First-principles data

| Crystal | System | Functional | Remark | Result |
|---|---|---|---|---|
| hydroxylated MgO(111), with 13.1 bridging OH per nm² | Si atom (bonded to 2 H and 2 Cl, and to O of the surface) of intact adsorbed SiH2Cl2, coverage 1.09 per nm² | r2SCAN+rVV10 | at best metastable, as a reacted form is lower; a bond of the surface opens | d_Si-H 1.47 Å; smallest bonded Si–Cl distance 2.25 Å; distance from Si to its farthest bonded Cl neighbor 2.39 Å; Si–O bond length to the surface 1.70 Å; height h above the top non-H atom of the adsorbate-free slab 2.4 Å |
| hydroxylated wurtzite ZnO(0001), with 5.6 bridging OH per nm² | Si atom (bonded to H and 3 Cl, and to O of the surface) of intact adsorbed SiHCl3, coverage 0.92 per nm² | r2SCAN+rVV10 | the slab has an unscreened polarization field; at best metastable, as a reacted form is lower; a bond of the surface opens | d_Si-H 1.47 Å; smallest bonded Si–Cl distance 2.19 Å; distance from Si to its farthest bonded Cl neighbor 2.24 Å; Si–O bond length to the surface 1.71 Å; height h above the top non-H atom of the adsorbate-free slab 1.8 Å |
| Si(100)-(2×1), with one NH2 and one H on each dimer, and every NH2 on the same side of the row | Si atom (in ClH2Si; bonded to 2 H and Cl, and to N of the surface) of the adsorbed product of the step N-H* + SiH2Cl2 → N-SiH2Cl* + HCl, coverage 0.85 per nm² | r2SCAN+rVV10 | the product may have lower forms | d_Si-H 1.48 Å; d_Si-Cl 2.08 Å; Si–N bond length to the surface 1.69 Å; height h above the top non-H atom of the adsorbate-free slab 0.9 Å |
| Ru(0001), with a quarter layer of O in hcp hollows (2×2) | Si atom (bonded to H and 2 N, and to 2 Ru of the surface) of intact adsorbed SiH2(NEt2)2, coverage 0.57 per nm² | r2SCAN+rVV10 | partly dissociated, with a bond stretched by over 18%; at best metastable, as a reacted form is lower; a bond of the surface opens | d_Si-H 1.69 Å; smallest bonded Si–N distance 1.71 Å; distance from Si to its farthest bonded N neighbor 1.80 Å; d_min(Si_ads–Ru_surf) 2.31 Å; longest Si–Ru bond length to the surface 2.42 Å; height h above the top non-H atom of the adsorbate-free slab 0.8 Å |
| cubic yttrium oxide | complex of a H interstitial defect and a Si dopant on an Y site, C3-symmetric defect with net charge 0 | HSE06 at r2SCAN's lattice | the structure may be metastable in r2SCAN | d(Si–H) at the defect 1.452 Å |
| bare C54-TiSi2(001) | Si atom (bonded to H and 3 N) of intact adsorbed SiH(NMe2)3, coverage 0.64 per nm² | r2SCAN+rVV10 | the thin slab distorts; the surface is metastable, as it has a lower form | d_Si-H 1.52 Å; smallest bonded Si–N distance 1.70 Å; distance from Si to its farthest bonded N neighbor 1.72 Å; height h above the top non-H atom of the adsorbate-free slab 3.3 Å |
| Si0.5Ge0.5(100)-(2×1):H with one H per dimer atom | surface Si atom (bonded to H, Si and Ge, and to C of the adsorbate; level with the adsorbate-free surface's top heavy atom) beside intact adsorbed CH2, adsorbed at an areal density of 0.82/nm² | r2SCAN+rVV10 | one random arrangement of the alloy; partly dissociated, with a bond stretched by over 18%; at best metastable, as a reacted form is lower; a bond of the surface opens | d_Si-H 1.50 Å; Si-Si bond distance 2.36 Å; d_Si-Ge 2.39 Å; distance from surface Si to the bonded C atom of the adsorbate 1.89 Å |
| hydroxylated α-cristobalite SiO2(101) (single silanols, 4.9 OH/nm²) | Si atom (in CH5O3Si; bonded to H, O and C, and to O of the surface) of the adsorbed product of the step O-SiH2Me* + O3 → O-SiHMe(OOOH)* (earlier: SiH3Me binds at O-H and loses H as H2), adsorbed at an areal density of 0.61/nm² | r2SCAN+rVV10 | the product may have lower forms | d_Si-H 1.48 Å; d_Si-O 1.67 Å; d_Si-C 1.84 Å; Si–O bond length to the surface 1.64 Å; height h above the top non-H atom of the adsorbate-free slab 1.3 Å |